Simulation summary

MEAM (force field) run on Mn6FeCo5 (Immm) finished: lowest optical phonon at the zone centre (negative if imaginary) = -29.47 cm⁻¹